Computed values

| compound | space group | case | functional | remark | principal ⁶⁹Ga hyperfine value (smallest in size) [MHz] | principal ⁶⁹Ga hyperfine value (middle in size) [MHz] | principal ⁶⁹Ga hyperfine value (largest in size) [MHz] |
|---|---|---|---|---|---|---|---|
| gallium mononitride | - | complex formed by a Mn dopant on a Ga site and a Li dopant on a Ga site (Mn_Ga–Li_Ga), charge +1, spin 1/2, about Cs symmetry, nucleus: Ga with 4 N at 1.92 to 1.96 Å, 6.12 Å from the atom with the most spin, mean of 2 alike | DFT-HSE06 | the ground state is unsure; may not be the lowest state of this charge; may be spin-contaminated; the isotropic part lacks core polarization | 93.2 | 93.8 | 94.5 |
| zinc-blende GaP | F-43m | Cd on Ga's site next to a vacancy of P, charge +1, spin 1/2, about Cs symmetry, nucleus: Ga with 3 P at 2.32 Å, with the most spin, mean of 2 alike | DFT-HSE06 | this charge is never the stable one; the isotropic part lacks core polarization | 53.5 | 53.7 | 154 |
| gallium monoarsenide | - | complex formed by the H interstitial and a Se dopant on an As site (H_i–Se_As), charge +1, spin 1/2, about C3v symmetry, nucleus: Ga with 4 As at 2.44 to 2.45 Å, 6.82 Å from the atom with the most spin, mean of 3 alike | DFT-HSE06 | this charge is never the stable one; the isotropic part lacks core polarization | 30.1 | 31.0 | 39.7 |
| beta-Ga2O3 | C2/m | Be on Ga's site next to Cl on O's site, charge +1, spin 1/2, on the Ga site with 4 O at a mean 1.84 Å and the O site with 3 Ga at a mean 1.91 Å, about C1 symmetry, nucleus: Ga with 4 O at 1.82 to 1.94 Å, 1.94 Å from the atom with the most spin | DFT-HSE06 | the isotropic part lacks core polarization | -55.9 | -58.0 | -59.8 |